Task: estimate the r2SCAN meta-GGA result for Li_{Ta} in cubic TaC in No. 225.
Answer: Bader charge on Li 0.88 e, atomic magnetic moment of lithium 0.0 Bohr magnetons, relaxation volume -1.7 Å3 and closest Li-C contact 2.26 Å

Q: What does TASK give for a Ge dangling bond (backed by three Ge) near the interface of HfO2 on Ge(001) (0.6 Å into the Ge from interface 2, the lower (001) face of Ge against HfO2) (remark: one site in one model; the same calculation in HSE06 failed its lab check on Si and SiC)?
A: The effective correlation energy U (negative for negative-U behavior), charge state 0 is 0.38 eV.

Q: What does r2SCAN+rVV10 on rescaled r2SCAN geometries give for interstitial H in Nb in Im-3m (under 1 bar of H2, if no compound forms) (remark: beyond the dilute limit, so only a formal value)?
A: The log₁₀ ceq (dissolved H atoms per host atom, T = 100 °C) is 3.7, the log₁₀ ceq (dissolved H atoms per host atom, T = 400 °C) is 0.8 and the log₁₀ ceq (dissolved H atoms per host atom, T = 800 °C) is -0.6.

Q: What does r2SCAN+rVV10 give for wurtzite-type GaN with zinc substituted on 8.33% and tantalum on 4.17% of the cation sites (zero pressure, one Ga42Zn4Ta2N48 SQS) (remark: not checked against measurements)?
A: The vL along c at constant D is 7.70 km/s.

Task: estimate the optB88-vdW//rev-vdW-DF2 result for BOC(CH3)(CHC(CH3)(O)) adsorbed on Rh(111) (remark: the same calculation in rev-vdW-DF2 missed its lab check).
Answer: formation energy referenced to gas-phase BH3, H2O, CH4 and H2 1.87 eV

Q: What does r2SCAN on HSE06 geometries give for a nearest-neighbor N_{O}–H_{i} pair in alpha-quartz SiO2 in No. 154 (charge -1, spin 1/2, about C1 symmetry, nucleus: N with 1 H at 1.08 Å and 2 Si at 1.67 Å, part of the defect, 1.08 Å from the atom with the most spin) (remark: this charge is never the stable one)?
A: The ¹⁴N quadrupole coupling constant e²qQ/h is -2.75 MHz and the net unpaired spin inside the atomic Voronoi polyhedron is 0.084 electrons.

Task: estimate the HSE06+rVV10 on r2SCAN+rVV10 geometries result for one Ni atom adsorbed on 6% biaxially tensile-strained free-standing pristine monolayer 1H-MoS2 (remark: the same calculation in r2SCAN+rVV10 missed its lab check).
Answer: binding energy at the global-minimum site with respect to the free atom, positive if bound 2.59 eV and energy at the penetration transition state, referenced to the free atom -1.35 eV

Q: What does r2SCAN+rVV10 with HSE06 band edges give for Bi_{S} in 2H-WS2 (remark: this method missed its lab check)?
A: The max. stable charge state q is 0.00 e and the minimum stable charge q_min is -1 e.

Task: estimate the r2SCAN on HSE06 geometries result for a nearest-neighbor C_{O}–Si_{Hf} pair in monoclinic HfO2 in No. 14 (charge +3, spin 1/2, on the O site with 3 Hf at a mean 2.08 Å, about C1 symmetry, nucleus: Hf with 6 O at 2.02 to 2.23 Å and 1 C at 2.71 Å, 2.71 Å from the atom with the most spin) (remark: the isotropic part lacks core polarization).
Answer: Hf-177 isotropic HFCC -15.8 MHz and dipolar ¹⁷⁷Hf hyperfine coupling constant T (A∥ = a_iso + 2T) 4.42 MHz

Q: What does rev-vdW-DF2 give for subsurface N (interstitial) at stepped Ir(211) (most stable subsurface site within 2.15 Å of the surface, 1.4 N per nm²)?
A: The largest shift in a host atom's position is 0.84 Å and the deformation energy E_def of the host lattice is 1.77 eV.

Task: estimate the scalar-relativistic ωB97M-V result for the ruthenium–xenon neutral-atom pair in isolation (lowest electronic state found, unrestricted calculation) (remark: unlike r2SCAN's).
Answer: net unpaired electron count at an internuclear distance of 0.5 Å 2 and net unpaired electron count at an internuclear distance of 2.6 Å 2

Q: What does ωB97X-D3(BJ) give for gaseous InCl(NMe3)⁻ (doublet, anion of: chloro(trimethylamine)indium)?
A: The q_Hirshfeld(In) is -0.42 e, the q_Hirshfeld(Cl) is -0.51 e, the Hirshfeld charge on the trimethylamine ligand is -0.08 e, the Hirshfeld spin density on In is 0.86, the Hirshfeld spin density on Cl is 0.04 and the Hirshfeld spin population on the trimethylamine ligand is 0.1.